SnAu2In5Sb (space group Imm2); DFT (PBEsol); D(E) averaged from about 0.2 eV below to about 0.2 eV above EF: 0.414 states/eV per atom
ScPS2 (space group C2/c); r2SCAN meta-GGA; mean bond length between the P site and its 2 nearest neighbours: 2.180 Å